First-principles data

* Al2Zr6P (space group No. 189): r²SCAN mean Zr Bader volume 18.7 Å^3, mean Al Bader volume 24.6 Å^3, mean P Bader volume 22.7 Å^3
* AuCa2Ba (space group No. 71): r²SCAN mean Ba Bader volume 35.2 Å^3, mean Ca Bader volume 31.0 Å^3, mean Au Bader volume 51.5 Å^3
* Ni5PdZn6 (space group Cmmm): r²SCAN mean Ni Bader volume 12.2 Å^3, mean Pd Bader volume 16.0 Å^3, mean Zn Bader volume 11.2 Å^3
* PbVO5SeF (space group No. 61): r²SCAN mean Pb Bader volume 20.9 Å^3, mean V Bader volume 6.6 Å^3, mean Se Bader volume 15.7 Å^3, mean O Bader volume 14.7 Å^3, mean F Bader volume 12.9 Å^3
* ordered Rb0.5Na0.5O2 (space group No. 2): r²SCAN mean Rb Bader volume 24.8 Å^3, mean Na Bader volume 8.9 Å^3, mean O Bader volume 16.8 Å^3
* InGeSbO6 (space group P42nm): r²SCAN mean In Bader volume 11.0 Å^3, mean Ge Bader volume 6.2 Å^3, mean Sb Bader volume 9.1 Å^3, mean O Bader volume 12.4 Å^3
* RhMn2 (space group No. 62): r²SCAN mean Mn Bader volume 11.9 Å^3, mean Rh Bader volume 18.2 Å^3
* VNiPd6 (space group P4/mmm): r²SCAN mean V Bader volume 9.9 Å^3, mean Ni Bader volume 11.4 Å^3, mean Pd Bader volume 15.5 Å^3
* YbCsI3 (space group No. 62): r2SCAN+rVV10 mean Cs Bader volume 41.1 Å^3, mean Yb Bader volume 17.9 Å^3, mean I Bader volume 53.5 Å^3
* Mn12La2P7 (space group No. 174): r²SCAN mean La Bader volume 19.6 Å^3, mean Mn Bader volume 11.9 Å^3, mean P Bader volume 19.2 Å^3
* La2Sc3In4 (space group P21/c): r²SCAN mean La Bader volume 25.9 Å^3, mean Sc Bader volume 14.5 Å^3, mean In Bader volume 38.2 Å^3
* Co2ThGe2 (space group No. 139): r²SCAN mean Th Bader volume 21.5 Å^3, mean Co Bader volume 13.6 Å^3, mean Ge Bader volume 17.4 Å^3
* C17H16Br2N2 (space group No. 4): r2SCAN+rVV10 mean C Bader volume 9.7 Å^3, mean H Bader volume 6.5 Å^3, mean N Bader volume 10.8 Å^3, mean Br Bader volume 35.7 Å^3
* C11H17NO6 (space group P21): r2SCAN+rVV10 mean C Bader volume 7.1 Å^3, mean H Bader volume 6.2 Å^3, mean O Bader volume 15.2 Å^3, mean N Bader volume 10.3 Å^3
* PaInTl2Se4 (space group No. 10): r2SCAN+rVV10 mean Tl Bader volume 31.0 Å^3, mean In Bader volume 22.0 Å^3, mean Pa Bader volume 21.3 Å^3, mean Se Bader volume 31.8 Å^3
* Zr7Ca2O16 (space group No. 148): r²SCAN mean Ca Bader volume 12.0 Å^3, mean Zr Bader volume 10.0 Å^3, mean O Bader volume 13.5 Å^3
* In5Ag5Sr2 (space group No. 47): r²SCAN mean Sr Bader volume 21.0 Å^3, mean Ag Bader volume 23.0 Å^3, mean In Bader volume 25.9 Å^3
* PaK5Se5 (space group No. 12): r2SCAN+rVV10 mean K Bader volume 22.3 Å^3, mean Pa Bader volume 21.1 Å^3, mean Se Bader volume 43.6 Å^3
* Np2ZrS6 (space group C2/m): r2SCAN+rVV10 mean Np Bader volume 18.8 Å^3, mean Zr Bader volume 12.8 Å^3, mean S Bader volume 27.3 Å^3
* Cu2Pd4La3 (space group No. 12): r²SCAN mean La Bader volume 21.8 Å^3, mean Pd Bader volume 24.0 Å^3, mean Cu Bader volume 17.7 Å^3
* CuPt2Mg8 (space group No. 71): r²SCAN mean Mg Bader volume 7.2 Å^3, mean Pt Bader volume 49.6 Å^3, mean Cu Bader volume 43.8 Å^3
* In2ZnTeSe3 (space group No. 1): r2SCAN+rVV10 mean Zn Bader volume 15.4 Å^3, mean In Bader volume 21.7 Å^3, mean Te Bader volume 39.7 Å^3, mean Se Bader volume 33.7 Å^3
* CuY6Se5 (space group No. 12): r²SCAN mean Y Bader volume 16.3 Å^3, mean Cu Bader volume 31.6 Å^3, mean Se Bader volume 31.9 Å^3
* Ba2CuIn4Ga3 (space group P-4m2): r²SCAN mean Ba Bader volume 28.0 Å^3, mean Cu Bader volume 20.5 Å^3, mean In Bader volume 26.8 Å^3, mean Ga Bader volume 24.1 Å^3